First-principles data

[SevenNet-0 (machine-learned potential)] tetragonal CuAg2Co (space group P4/mmm, no. 123), using the CoPt2Cu cell parameters: bulk modulus = 134 GPa